Compound  Symmetry  Case  Functional  Remark  Result
the gas-phase dissociative electron attachment e⁻ + ZnHEt → ZnH⁻ + C2H5  -  -  ωB97M-V//ωB97X-D3(BJ)  not checked against measurements  thermodynamic threshold energy at 0 K 2.03 eV
CH3CH2CH3 adsorbed on Ni(111)  -  -  rev-vdW-DF2  -  zero-point energy change on adsorption (ΔZPE) -0.01 eV; total net Bader charge summed over the adsorbate atoms -0.03 e; adsorption-induced work function change at a coverage of one adsorbate per 0.85 nm² -0.37 eV; highest unscaled harmonic adsorbate frequency ω_max 2996 1/cm
gaseous InCl2(Me-amd)⁻  -  doublet, anion of: dichloro(N,N'-dimethylacetamidinato)indium  ωB97X-D3(BJ)  -  net Hirshfeld charge on the In atom 0.30 e; minimum Hirshfeld charge on a single Cl atom -0.46 e; most positive chlorine Hirshfeld atomic charge -0.44 e; Hirshfeld charge on the N,N'-dimethylacetamidinato ligand -0.41 e; Hirshfeld ρs(In) 0.68; least positive Hirshfeld spin population of any chlorine atom 0.08
amorphous In-Ga-Zn-O (In:Ga:Zn = 1:1:4)  -  O atom (bonded to 1 In, 1 Ga and 2 Zn; 2.92 Å from the defect) at an O vacancy holding one H (charge +1; as H on metal; the missing O was bonded to 1 Ga and 2 Zn; nearest metals Ga at 1.7 Å, Zn at 1.9 Å, Zn at 2.9 Å, Ga at 3.4 Å and Zn at 3.4 Å)  r²SCAN  not checked against measurements; a learned potential made the glass; without the cell's charged background, about 0.2 eV higher per unit of positive charge; with the core hole its sign may differ  initial-state O 1s core-level binding energy shift relative to the O average in the defect-free film 0.99 eV; initial-state oxygen 1s core-electron binding energy minus that of the same atom without the defect 0.25 eV
the reaction 6 Al(CH3CH(CH2)CH3)3(g) + Ru(C6H6)(chd)(g) → RuAl6(s) + chd(g) + C6H6(g) + 17/2 CH3CH(CH3)CH3(g) + 19/2 CH3C(CH2)CH3(g) + 1/2 H2(g)  -  chd: 1,3-cyclohexadiene  CCSD(T) with measured sublimation enthalpies and rev-vdW-DF2's formation energy of the solid  -  heat of reaction at 298 K (ΔH) -2.06 eV
vacuum-separated ZrO2 (101) slab containing 8 cation planes and constructed from the non-centrosymmetric orthorhombic structure (space group Pca2_1)  -  polar c axis, 37 Å² surface cell with 1 H2O adsorbed per face and 1 H⁺ moved from the P+ face to the P− face  r²SCAN+rVV10  the same calculation in HSE06 missed its lab check; sensitive to the arrangement of H; the k-mesh can miss a band edge  ionisation energy from the bulk band edge (polarisation's positive face) 6.23 eV; ionisation energy I from bulk Ev at the surface with negative bound charge 6.67 eV
cubic SrTiO3  Pm-3m  As_O  HSE06  the host's gap is unsure; not checked against measurements  transition level (+1/+3) above Ev 2.49 eV; transition level (+1/+3) below Ec 0.84 eV; transition level (-1/+1) above Ev 2.64 eV; transition level (-1/+1) below Ec 0.69 eV
substitutional nitrogen impurity (N_O) in an amorphous oxide of Ga and Zn in the atomic ratio 2:1  -  site: O, original bond lengths: O–Ga 1.85 and 2.03 Å, O–Zn 2.12 and 2.15 Å  HISS  a learned potential made the glass; not checked against measurements, and a related check on crystals missed; a single hole may be bound too weakly; one site in one model  acceptor level (-1/0) below Ec 1.74 eV; acceptor level (-1/0) above Ev 2.06 eV
polar Pca2₁ Hf0.5Zr0.5O2 with cation-site fractions of 12.5% La and 12.5% Ta  -  at zero stress, single quasirandom Hf12Zr12La4Ta4O64 supercell without domain walls, tensor axes: 1 long axis, 3 along P (P = 0 in fluorite)  LDA  not checked against measurements  elastic modulus C44 67 GPa; elastic modulus C55 58 GPa; elastic modulus C66 101 GPa
gaseous Si(NC4H8)  -  name: (pyrrolidino)silicon  ωB97M-V//ωB97X-D3(BJ)  -  ΔE for cation relaxation from the neutral equilibrium structure -0.11 eV
Mg-doped polar orthorhombic HfO2 (Pca2₁) with Mg on 3.12% of cation sites and charge-compensating vacancies on 1.56% of O sites  -  biaxially strained (-3%) (111) film, single Hf31MgO63 SQS, coherent polarization reversal, O-crossing path through Pbcm (cation planes traversed)  HSE06 on r²SCAN+rVV10 geometries  not checked against measurements  ferroelectric switching energy barrier 158.9 meV per formula unit
YAl3N4  Cm  Fe_Y, ordered alloy  HSE06  -  dNN(Fe–N) at q = +1 1.83 angstrom; iron displacement from the lattice site in the +1 charge state 0.04 angstrom; dNN(Fe–N) at q = 0 1.92 angstrom; iron displacement from the lattice site in the 0 charge state 0.04 angstrom; dNN(Fe–N) at q = -1 2.00 angstrom; iron displacement from the lattice site in the -1 charge state 0.06 angstrom
polar orthorhombic (Pca21) Hf0.75Zr0.25O2 with Sc on 6.25% of the cation sites and compensating vacancies on 1.56% of the O sites  -  stress-free, one quasi-random Hf23Zr7Sc2O63 cell, single domain, axis 1 the long one and 3 along the polarization as counted from fluorite  LDA  not checked against measurements  elastic modulus C11 409 GPa; elastic modulus C22 402 GPa; elastic modulus C33 397 GPa; elastic modulus C23 138 GPa; elastic modulus C13 134 GPa; elastic modulus C12 167 GPa
isolated neutral C–Pd atom pair  -  lowest electronic state found, relative to the separated-atom limit  scalar-relativistic ωB97M-V  not checked against measurements  potential energy of interaction with the atoms 0.15 Å apart 9088.6 eV; potential energy of interaction with the atoms 0.2 Å apart 5361.1 eV; potential energy of interaction with the atoms 0.25 Å apart 3378.8 eV; potential energy of interaction with the atoms 0.3 Å apart 2211.2 eV; potential energy of interaction with the atoms 0.35 Å apart 1502.3 eV; potential energy of interaction with the atoms 0.4 Å apart 1059.0 eV
amorphous InGaZnO4 cooled from the melt at 270 K/ps  -  O atom (neighbours Ga at 1.88 Å (which has 4 O), In at 2.18 Å (6 O), In at 2.26 Å (5 O), In at 2.29 Å (5 O); 2.72 Å from the defect) at an O vacancy (charge 0; the missing O was bonded to 2 In and 2 Zn; nearest metals Zn at 1.5 Å, Zn at 1.9 Å, In at 1.9 Å, In at 2.4 Å and Ga at 3.5 Å)  r²SCAN ΔSCF  not checked against measurements; a learned potential made the glass  O 1s XPS binding energy shift vs. the mean over O atoms in the defect-free film 0.08 eV
gas-phase ion-pair formation e⁻ + Ru(allyl)(CO)2 → Ru(CO)2⁺ + allyl⁻ + e⁻  -  -  ωB97M-V//ωB97X-D3(BJ)  not checked against measurements  thermodynamic threshold energy at 0 K 9.95 eV
β-Ni3Sb  Fm-3m  r2SCAN structure  r²SCAN + SOC + Boltzmann transport with a constant mean free path  the same calculation in r2SCAN missed its lab check; the lattice has imaginary phonons at 295 K in one or more functionals  nH(295 K) from the magnitude of the mean Hall coefficient 46.1 ×10²² cm⁻³; Hall mobility per nm of mean free path at 295 K 0.199 cm2/V·s
H/Si(100)-(2×1) at 1 ML coverage (one H on each dimerized Si)  -  band of the bend of CH bonded to two C and Hf (the 5th highest in wavenumber of 6 such; 2 modes per cell) at the reacting site after the step Si-H* + HfCp(NMe2)3 → Si-Hf(C5H5)(NMe2)2* + HNMe2, in-plane cell area of 1.2 nm²  PBEsol  not checked against measurements; the product may have lower forms  IIR per cell (E ⊥ surface) 0.3 km/mol
gaseous SbH2(SMe)  -  name: dihydrido(methanethiolato)antimony  binary-encounter-Bethe (BEB) theory on Hartree-Fock orbitals with an ωB97M-V threshold  not checked against measurements  total EI cross section (10 eV) 0.312 Å²; total EI cross section (12 eV) 1.32 Å²; total EI cross section (15 eV) 3.17 Å²; total EI cross section (20 eV) 6.13 Å²; total EI cross section (30 eV) 9.85 Å²; total EI cross section (50 eV) 12.2 Å²
a 6-atom Mo cluster on bare Si0.5Ge0.5(100), with buckled dimers (p(2×2))  -  lowest form found, unreacted with the surface  PBEsol  the same calculation in r2SCAN+rVV10 missed its lab check; may include a change of the surface itself; an atom lies within the surface; a much lower form may have been missed; a larger cell may hold a lower, longer shape; rests on an intact structure that is metastable against reacting with the surface  E_frag (4 + 2 atoms, fragments adsorbed) 0.85 eV
Co-doped polar orthorhombic Hf0.5Zr0.5O2 (Pca2₁) with Co on 6.25% of cation sites and charge-compensating vacancies on 3.12% of O sites  -  at zero stress, single quasirandom Hf15Zr15Co2O62 supercell without domain walls, tensor axes: 1 long axis, 3 along P (P = 0 in fluorite)  HSE06  not checked against measurements  d33 -0.7 pm/V; d31 -2.1 pm/V; d32 -2.0 pm/V; d15 -0.5 pm/V; d24 7.0 pm/V; d33,f with in-plane substrate clamping, along c -1.88 pm/V
loss of one H atom from adsorbed CH2CCHC(CH2)OH to the Mo(111) surface, leaving CH2CCHC(CH2)O* and H*  -  -  harmonic transition-state theory on optB88-vdW//rev-vdW-DF2  the same calculation in rev-vdW-DF2 missed its lab check on barriers  log₁₀ of the forward rate constant kf (s⁻¹) at 200 °C 12.7; log₁₀ of the forward rate constant kf (s⁻¹) at 300 °C 12.8; log₁₀ of the forward rate constant kf (s⁻¹) at 400 °C 12.9; log10 of the site-normalized backward rate constant in s⁻¹ at unit coverages, 300 °C -0.2; reactive sticking coefficient at 300 °C (log10) 0.0
amorphous Na2Si2O5 network  -  reaction Na-O + H2O → Na-OH + H-O of one molecule with one Na-O bond, at one 2.48 Å bond picked for a low transition state, with the attacked Na bonded to 4 O, and the leaving O to 1 Si and 3 Na at angles of 96°, 120° and 121° to the bond, with the molecule beside it, before it reacts  r²SCAN+rVV10  a learned potential made the glass; other bonds change too  distance between the attacked Na and the leaving O 2.56 angstrom; distance of the molecule's oxygen atom from the attacked sodium atom 2.74 angstrom; separation of the migrating hydrogen from the molecule-derived oxygen 1.02 angstrom; O···H distance (leaving atom to transferred atom) 1.53 angstrom
isolated neutral Be–Cs atom pair  -  lowest electronic state found, relative to the separated-atom limit  scalar-relativistic MP2  not checked against measurements  potential energy of interaction with the atoms 0.125 Å apart 10002.3 eV; potential energy of interaction with the atoms 0.15 Å apart 7309.8 eV; potential energy of interaction with the atoms 0.2 Å apart 4296.2 eV; potential energy of interaction with the atoms 0.25 Å apart 2696.9 eV; potential energy of interaction with the atoms 0.3 Å apart 1785.6 eV; potential energy of interaction with the atoms 0.35 Å apart 1245.3 eV